First-principles data

| Crystal | Symmetry | System | Method | Remark | Result |
|---|---|---|---|---|---|
| the gas-phase reaction HCl + Si(CH3)(OSiH3)3 → CH4 + SiCl(OSiH3)3 | - | second reactant: a molecular model of a methyl; surface modeled: a low-k organosilicate | transition-state theory with Eckart tunneling on r2SCAN-D4//ωB97X-D3(BJ) | not checked against measurements | decadic logarithm of the reaction rate constant in cm³ per molecule per second at 100 °C in the high-pressure limit -34.4; decadic logarithm of the reaction rate constant in cm³ per molecule per second at 200 °C in the high-pressure limit -30.0; decadic logarithm of the reaction rate constant in cm³ per molecule per second at 300 °C in the high-pressure limit -27.1; decadic logarithm of the reaction rate constant in cm³ per molecule per second at 400 °C in the high-pressure limit -25.1 |
| isolated neutral Mo–Hg atom pair | - | lowest electronic state found, head-on collision, by centre-of-mass energy | scalar-relativistic Hartree-Fock | not checked against measurements | internuclear separation at closest approach for E = 1000 eV 0.739 angstrom; internuclear separation at closest approach for E = 3000 eV 0.539 angstrom |
| ZnTe | F-43m | In on Zn's site, with the pure elements as reservoirs | HSE06 | not checked against measurements | formation energy with the Fermi level at midgap 0.90 eV; most stable charge state with the Fermi level at midgap 1 e; defect formation energy ΔH_D,q (q = +1, E_F = E_V) -0.26 eV; defect formation energy ΔH_D,q (q = -1, E_F = E_V) 3.65 eV |
| surface Ta vacancy on C40-TaSi₂(112̄0) with Si/Ta termination | - | ideal cut, lowest-energy termination | RPBE | the same calculation in r2SCAN missed its lab check on pure metals' adatoms; a lower path may exist; a lower form of the defect may exist; this ideal face wouldn't be stable in equilibrium | migration barrier parallel to [001] 3.60 eV |
| monoclinic ZrO₂, space group P21/c, doped with aluminum (6.25% of cation sites) and containing 1.56% compensating oxygen vacancies | - | clamped to the polar phase's (001) plane at -3% biaxial strain, in its own lowest orientation, one quasi-random Zr30Al2O63 cell | r2SCAN+rVV10 | - | mass density 5.884 g/cm^3; ω_eff of the polar phonons 366 cm^-1 |
| decomposition CH₃CHCH₃* → CH₃CHCH₂* + H* over Al-terminated γ-TiAl(110) | - | - | RPBE//rev-vdW-DF2 | - | activation barrier relative to the adsorbed reactant 1.13 eV |
| NH₂/NH-terminated amorphous Si₃N₄ (4.3 NH₂/nm², 4.3 NH/nm²) | - | reaction N-H* + SiPh(OMe)3 → N-SiPh(OMe)2* + MeOH (SiPh(OMe)3 = trimethoxy(phenyl)silane), 1.16 nm² cell, gas at 10 Pa | transition-state theory on ωB97M-V//r2SCAN+rVV10 | r2SCAN+rVV10 missed its lab check on sticking probabilities; its edge-sharing tetrahedra may be unusually reactive; one patch of a glass that a learned potential made; the slab has a lower form | log10(k_rev/s⁻¹) at 250 °C 2.1; base-10 logarithm of the reactive sticking coefficient, 250 °C -11.0 |
| alpha-quartz SiO₂ | P3₂21, No. 154 | Ga_Si, in its lowest form at each charge | DD-r2SCAN | the supercell may bias an open shell's anisotropy; not checked against measurements | biaxial strain coefficient of the formation energy, (001) plane, tensile strain positive, charge state q = 0 -48 meV/%; strain derivative of the defect formation energy for uniaxial stress along [100] (tensile strain positive), charge state 0, minimum over defect orientations -32 meV/%; dE_f/dε for uniaxial stress ∥ [100] (ε > 0 in tension, q = 0, max. over orientations) 1 meV/% |
| BPSG dielectric containing three boron and two phosphorus atoms per 14 silicon atoms (represented by Si₂₈B₆P₄O₇₅) | - | reaction B-O + HF → B-F + H-O of one molecule with one B-O bond, lowest found in a search over such bonds | PBE0-D3(BJ) on r2SCAN+rVV10 geometries | the same calculation in r2SCAN+rVV10 missed its lab check on reaction energies; the glass is a bond-switching model; the attacked bond doesn't fully break | energy change on reaction, starting from the free gas and the gas-free glass (negative when favoured) -1.04 eV |
| reaction RuI₂(CO)₃(g) → RuI(CO)₃(g) + I(g) | - | - | r2SCAN-D4//ωB97X-D3(BJ) | not checked against measurements | dissociation energy at 0 K 2.06 eV |
| gaseous Te(iPr)Cl | - | name: chloro(isopropyl)tellurium | binary-encounter-Bethe (BEB) theory on Hartree-Fock orbitals with an ωB97M-V threshold | not checked against measurements | total ionization cross section at an incident electron energy of 10 eV 0.614 Å²; total ionization cross section at an incident electron energy of 12 eV 1.43 Å²; total ionization cross section at an incident electron energy of 15 eV 3.22 Å²; total ionization cross section at an incident electron energy of 20 eV 6.88 Å²; total ionization cross section at an incident electron energy of 30 eV 11.9 Å²; total ionization cross section at an incident electron energy of 50 eV 15.6 Å² |
| HNMe2 adsorbed on fluorinated β-Ga2O3(010), with 2.9 terminal F and 8.7 bridging F per nm² | - | coverage 0.73 per nm², intact | r2SCAN+rVV10 | the surface is metastable, as it has a lower form | shortest N(adsorbate)-Ga(surface) bond length 2.03 angstrom; length of the shortest N-H···F H-bond, measured from the adsorbate H atom to the acceptor 1.90 angstrom; largest Δr(C–N) upon adsorption 0.038 angstrom; largest Δr(C–H) upon adsorption -0.012 angstrom; largest Δr(N–H) upon adsorption 0.012 angstrom |
| wurtzite AlN | P6₃mc, No. 186 | B_Al, charge +1, spin 1/2, about Cs symmetry, nucleus: Al with 4 N at 1.86 to 1.88 Å, 1.88 Å from the atom with the most spin, mean of 2 alike | DD-PBE0 on HSE06 geometries | the isotropic part lacks core polarization | isotropic component of the aluminum-27 hyperfine interaction -28.0 MHz; axial hyperfine coupling constant b of ²⁷Al with A∥ = a + 2b 1.23 MHz |
| reaction Ni(acac)2* → Ni(CH3C(O)CC(CH3)O)(acac)* + H* on Al/Ni-terminated NiAl(110) precovered with 21.9 Ni per nm² | - | 1.64 nm² cell, acac: acetylacetonate | RPBE//rev-vdW-DF2 | the program warned about an electronic state; the surface itself rearranges; may include the slab's own magnetism | activation barrier relative to the adsorbed reactant 1.65 eV |
| amorphous InGaZnO4 of low density (5.24 g/cm³) | - | O atom (bonded to 1 In, 1 Ga and 1 Zn; 3.10 Å from the defect) at an O vacancy holding two H (charge +2; as one H on metal and a hydroxyl; the missing O was bonded to 2 In and 1 Ga; nearest metals Ga at 1.8 Å, In at 2.3 Å, In at 2.4 Å, Ga at 3.2 Å and In at 3.4 Å) | r2SCAN | not checked against measurements; a learned potential made the glass; without the cell's charged background, about 0.2 eV higher per unit of positive charge; with the core hole its sign may differ | O 1s binding energy shift without final-state effects, relative to the O average in the defect-free film 0.40 eV; initial-state ΔBE(O 1s) vs. the same atom without the defect 0.52 eV |
| ligand redistribution SiBr₄(g) + BH₃(g) → SiHBr₃(g) + BH₂Br(g) | - | - | transition-state theory with Eckart tunneling on r2SCAN-D4//ωB97X-D3(BJ) | not checked against measurements | decadic logarithm of the reaction rate constant in cm³ per molecule per second at 100 °C in the high-pressure limit -19.4; decadic logarithm of the reaction rate constant in cm³ per molecule per second at 200 °C in the high-pressure limit -18.0; decadic logarithm of the reaction rate constant in cm³ per molecule per second at 300 °C in the high-pressure limit -17.0; decadic logarithm of the reaction rate constant in cm³ per molecule per second at 400 °C in the high-pressure limit -16.4 |